Computed values

At the r²SCAN level, a single interstitial Be atom in a-Zr₄₁Si₁₁N₄₈ (relaxed from the largest voids, mean over sites) (remark: a learned potential made the glass) shows a local magnetic moment of Be in the relaxed position of 0 Bohr magnetons and a minimum interatomic distance to Be at its resting site of 1.66 Å.